Computed values

compound  case  method  remark  result
InGaZnO₄ in the amorphous phase  O atom (neighbours Ga at 1.78 Å (which has 4 O), In at 2.07 Å (6 O), In at 2.36 Å (6 O); 2.98 Å from the defect) at an O vacancy holding two H (charge 0; as two H on metals; the missing O was bonded to 2 In and 1 Zn; nearest metals In at 2.0 Å, In at 2.4 Å, Zn at 3.2 Å, Ga at 3.3 Å and Ga at 3.6 Å)  HSE06 on r²SCAN geometries  such values missed their lab check; a learned potential made the glass  oxygen-17 quadrupolar coupling C_Q 4.79 MHz; electric-field-gradient (EFG) asymmetry η 0.79
amorphous InGaZnO_x (In/Ga/Zn molar ratio 1/1/4)  O atom (bonded to 2 In and 2 Zn; 3.86 Å from the defect) at an O vacancy (charge 0; the missing O was bonded to 4 Zn; nearest metals Zn at 1.7 Å, Zn at 1.9 Å, Zn at 1.9 Å, Zn at 3.0 Å and In at 3.4 Å)  HSE06 on r²SCAN geometries  such values missed their lab check; a learned potential made the glass  oxygen-17 quadrupolar coupling C_Q -3.01 MHz
amorphous InGaZnO_x (In/Ga/Zn molar ratio 1/2/1)  O atom (bonded to 1 In and 2 Ga; 3.50 Å from the defect) at an O vacancy holding one H (charge +1; as H on metal; the missing O was bonded to 1 Ga and 3 Zn; nearest metals Zn at 1.7 Å, Zn at 1.9 Å, Zn at 2.1 Å, Ga at 2.7 Å and In at 3.5 Å)  HSE06 on r²SCAN geometries  such values missed their lab check; a learned potential made the glass  oxygen-17 quadrupolar coupling C_Q 6.28 MHz
amorphous InGaZnO_x (In/Ga/Zn molar ratio 10/1/1)  O atom (bonded to 3 In; 1.64 Å from the defect) at interstitial H (charge +1; as a hydroxyl; nearest metals In at 2.7 Å, In at 2.7 Å, In at 2.8 Å, In at 2.8 Å and In at 2.9 Å)  HSE06 on r²SCAN geometries  such values missed their lab check; a learned potential made the glass  oxygen-17 quadrupolar coupling C_Q 4.31 MHz
amorphous InGaZnO_x (In/Ga/Zn molar ratio 5/1/3)  O atom (bonded to 1 In and 3 Zn at 1.90 to 2.11 Å), quenched structure 3, no defects  LAK on r²SCAN geometries  such values missed their lab check; a learned potential made the glass; the sign means little, as η is near 1  oxygen-17 quadrupolar coupling C_Q -1.73 MHz
amorphous In-Ga-Zn oxide (In:Ga:Zn = 1:3:2)  O atom (bonded to 3 Ga; 2.80 Å from the defect) at an O vacancy (charge +2; the missing O was bonded to 3 Ga; nearest metals Ga at 1.9 Å, Ga at 1.9 Å, Ga at 2.4 Å, Zn at 2.7 Å and Zn at 3.1 Å)  HSE06 on r²SCAN geometries  such values missed their lab check; a learned potential made the glass  oxygen-17 quadrupolar coupling C_Q 4.52 MHz
amorphous In-Ga-Zn oxide (In:Ga:Zn = 4:2:3)  O atom (bonded to 2 In, 1 Ga and 1 Zn; to 2 In and 1 Zn without the defect; 3.60 Å from the defect) at interstitial H (charge -1; as a hydroxyl; nearest metals In at 2.3 Å, In at 2.5 Å, Zn at 2.5 Å, In at 2.6 Å and In at 2.8 Å)  r2SCAN meta-GGA  such values missed their lab check; a learned potential made the glass; metals trap two of the electrons, and in HSE06 such forms are almost never as stable as charge +1  oxygen-17 quadrupolar coupling C_Q 2.00 MHz; electric-field-gradient (EFG) asymmetry η 0.65
amorphous In-Ga-Zn oxide (In:Ga:Zn = 1:3:6)  O atom (bonded to 1 Ga and 2 Zn at 1.83 to 1.95 Å), defect-free, quenched sample 2  LAK on r²SCAN geometries  such values missed their lab check; a learned potential made the glass; the sign means little, as η is near 1  oxygen-17 quadrupolar coupling C_Q -3.82 MHz
amorphous In-Zn oxide (In:Zn = 1:1)  O atom (bonded to 3 In and 1 Zn; 2.93 Å from the defect) at an O vacancy holding one H (charge +1; as H on metal; the missing O was bonded to 2 In and 1 Zn; nearest metals In at 2.0 Å, Zn at 2.1 Å, In at 2.2 Å, In at 3.1 Å and Zn at 3.7 Å)  HSE06 on r²SCAN geometries  such values missed their lab check; a learned potential made the glass  oxygen-17 quadrupolar coupling C_Q 1.61 MHz
amorphous Ga-Zn-O with Ga:Zn = 2:1  O atom (bonded to 3 Zn; 1.88 Å from the defect) at interstitial H (charge -1; as a hydroxyl; nearest metals Zn at 2.6 Å, Zn at 2.6 Å, Zn at 2.6 Å, Zn at 2.7 Å and Zn at 2.7 Å)  HSE06 on r²SCAN geometries  such values missed their lab check; a learned potential made the glass; metals trap two of the electrons, and in HSE06 such forms are almost never as stable as charge +1; includes a lasting rearrangement of the glass  oxygen-17 quadrupolar coupling C_Q 2.34 MHz
amorphous InGaZnO_x (In/Ga/Zn molar ratio 2/1/2)  O atom (bonded to 2 In and 1 Zn at 1.96 to 2.08 Å), quenched structure 4, no defects  r²SCAN with semicore states  such values missed their lab check; a learned potential made the glass  oxygen-17 quadrupolar coupling C_Q 5.85 MHz
amorphous In-Zn-O with In:Zn = 2:1  O atom (bonded to 1 In and 3 Zn at 1.91 to 2.13 Å), quenched structure 2, no defects  r2SCAN meta-GGA  such values missed their lab check; a learned potential made the glass  oxygen-17 quadrupolar coupling C_Q 1.26 MHz; electric-field-gradient (EFG) asymmetry η 0.70